HSE06 on r2SCAN geometries predicts that an O atom (bonded to 4 In; 3.87 Å from the defect) at interstitial H (charge +1; as a hydroxyl; nearest metals In at 2.4 Å, In at 2.7 Å, In at 2.7 Å, In at 2.8 Å and In at 2.8 Å) in amorphous form of In2O3 (remark: such values missed their lab check; a learned potential made the glass) has a quadrupole coupling C_Q of ¹⁷O of 3.47 MHz.

LAK on r2SCAN geometries predicts that an O atom (bonded to 3 In and 1 Zn; 2.44 Å from the defect) at an O vacancy (charge +2; the missing O was bonded to 2 In and 2 Zn; nearest metals In at 2.1 Å, Zn at 2.2 Å, In at 2.6 Å, Zn at 2.8 Å and In at 3.4 Å) in amorphous In-Ga-Zn oxide (In:Ga:Zn = 5:1:3) (remark: such values missed their lab check; a learned potential made the glass) has a quadrupole coupling C_Q of ¹⁷O of 4.09 MHz.

r2SCAN meta-GGA predicts that an O atom (bonded to 2 In and 1 Ga; 2.66 Å from the defect) at interstitial H (charge -1; as a hydroxyl; nearest metals Ga at 2.4 Å, Ga at 2.4 Å, Ga at 2.5 Å, In at 2.6 Å and Ga at 3.1 Å) in amorphous In-Ga oxide (In:Ga = 1:2) (remark: such values missed their lab check; a learned potential made the glass; metals trap two of the electrons, and in HSE06 such forms are almost never as stable as charge +1; includes a lasting rearrangement of the glass) has a quadrupole coupling C_Q of ¹⁷O of 4.71 MHz and a field-gradient asymmetry η of 0.45.

LAK on r2SCAN geometries predicts that an O atom (bonded to 4 In; to 3 In without the defect; 3.80 Å from the defect) at interstitial H (charge +1; as a hydroxyl; nearest metals In at 2.6 Å, In at 2.7 Å, In at 2.7 Å, Ga at 2.8 Å and In at 3.0 Å) in amorphous 3:2:1 indium-gallium-zinc oxide (remark: such values missed their lab check; a learned potential made the glass) has a quadrupole coupling C_Q of ¹⁷O of 4.99 MHz.

HSE06 on r2SCAN geometries predicts that an O atom (bonded to 2 In, 1 Ga and 1 Zn; 2.61 Å from the defect) at an O vacancy with one H 3.5 Å away (charge -1; as H on metal; the missing O was bonded to 3 In and 1 Ga; the metals nearest to the vacant site are In at 1.6 Å, In at 1.8 Å, In at 2.2 Å, Zn at 3.5 Å and Ga at 3.6 Å) in amorphous form of InGaZnO4 (remark: such values missed their lab check; a learned potential made the glass; metals trap two of the electrons, and in HSE06 such forms are almost never as stable as charge +1) has a quadrupole coupling C_Q of ¹⁷O of -1.09 MHz.

LAK on r2SCAN geometries gives an O atom (bonded to 3 In and 1 Zn; to 2 In and 2 Zn without the defect; 2.63 Å from the defect) at interstitial H (charge -1; as H on metal; nearest metals Zn at 1.9 Å, In at 1.9 Å, Zn at 1.9 Å, Zn at 3.2 Å and Zn at 3.2 Å) in amorphous In-Zn oxide (In:Zn = 1:2) (remark: such values missed their lab check; a learned potential made the glass; usually not the lowest form at this charge; includes a lasting rearrangement of the glass) a quadrupole coupling C_Q of ¹⁷O of 1.97 MHz.

HSE06 on r2SCAN geometries predicts that an O atom (bonded to 1 Ga and 2 Zn; 2.98 Å from the defect) at interstitial H (charge -1; as a hydroxyl; nearest metals Zn at 2.2 Å, Zn at 2.3 Å, Zn at 2.4 Å, Zn at 2.5 Å and Zn at 2.8 Å) in amorphous Ga-Zn oxide (Ga:Zn = 1:1) (remark: such values missed their lab check; a learned potential made the glass; metals trap two of the electrons; includes a lasting rearrangement of the glass) has a quadrupole coupling C_Q of ¹⁷O of 5.62 MHz.

LAK on r2SCAN geometries gives an O atom (bonded to 1 Ga and 3 Zn; 3.56 Å from the defect) at interstitial H (charge +1; as a hydroxyl; nearest metals Zn at 2.3 Å, Zn at 2.3 Å, Zn at 2.5 Å, Zn at 2.6 Å and Zn at 2.6 Å) in amorphous Ga-Zn oxide (Ga:Zn = 1:5) (remark: such values missed their lab check; a learned potential made the glass; the sign means little, as η is near 1) a quadrupole coupling C_Q of ¹⁷O of -2.33 MHz.

r2SCAN meta-GGA gives an O atom (bonded to 3 Ga; 2.70 Å from the defect) at an O vacancy holding one H (charge +1; as H on metal; the missing O was bonded to 2 In and 2 Ga; nearest metals Ga at 1.8 Å, Ga at 2.6 Å, In at 2.7 Å, Ga at 3.5 Å and Ga at 3.5 Å) in amorphous InGaO_x (In/Ga = 2/1) (remark: such values missed their lab check; a learned potential made the glass; includes a lasting rearrangement of the glass) a quadrupole coupling C_Q of ¹⁷O of 5.06 MHz and a field-gradient asymmetry η of 0.47.

LAK on r2SCAN geometries predicts that an O atom (bonded to 3 Ga; 3.01 Å from the defect) at interstitial H (charge +1; as a hydroxyl; nearest metals Ga at 2.4 Å, Ga at 2.5 Å, Ga at 2.7 Å, Ga at 3.1 Å and Ga at 3.4 Å) in amorphous GaZnO_x (Ga/Zn = 5/1) (remark: such values missed their lab check; a learned potential made the glass; includes a lasting rearrangement of the glass) has a quadrupole coupling C_Q of ¹⁷O of 6.03 MHz.

r2SCAN meta-GGA predicts that an O atom (bonded to 1 In and 2 Zn; 3.34 Å from the defect) at an O vacancy holding one H (charge -1; as H on metal; the missing O was bonded to 1 In and 2 Zn; nearest metals Zn at 1.6 Å, Zn at 1.8 Å, In at 1.8 Å, Zn at 2.8 Å and In at 2.9 Å) in amorphous 1:1:4 indium-gallium-zinc oxide (remark: such values missed their lab check; a learned potential made the glass; metals trap two of the electrons, and in HSE06 such forms are almost never as stable as charge +1; the sign means little, as η is near 1) has a quadrupole coupling C_Q of ¹⁷O of 3.31 MHz and a field-gradient asymmetry η of 0.93.

HSE06 on r2SCAN geometries gives an O atom (bonded to 4 Zn at 1.93 to 2.04 Å) in amorphous 2:1:3 indium-gallium-zinc oxide (quenched, defect-free, sample ID 7) (remark: such values missed their lab check; a learned potential made the glass) a quadrupole coupling C_Q of ¹⁷O of -2.58 MHz.